First-principles data

IrCoGeSi (P2₁), under biaxial strain of -3% in the (001) plane by DFT (PBE) -> energy relative to the unstrained cell 16.39 meV/atom, mean in-plane stress, positive in tension -6.573 GPa
tungstic oxide (WO₃) (P4̄2₁m), under biaxial strain of -1.2% in the (001) plane by DFT (PBE) -> energy relative to the unstrained cell 3.102 meV/atom, mean in-plane stress, positive in tension -2.962 GPa